Simulation summary

Task: estimate the r2SCAN result for an unsupported (110) film with a thickness of 1.84 nm, made of CuAl2 (copper dialuminide) [No. 140] (17 atomic layers, both faces Al-terminated and cut 1.35 Å above the next Al layer, with 4.9 F atoms/nm² adsorbed in an ordered layer on the top face, 300 K, current along [1-1-1]) (remark: not checked against measurements).
Answer: width-normalised Sharvin conductance GSh/W 13.9 G₀/nm, ballistic conductance per unit cross-sectional area 0.585 ×10¹⁵ S/m², ratio of ballistic conductance per cross-sectional area to that of the bulk 0.612, (σ/τ)/(σ/τ)_bulk at equal constant τ 0.439 and ballistic conductance relative to the clean film along the same crystal direction 0.776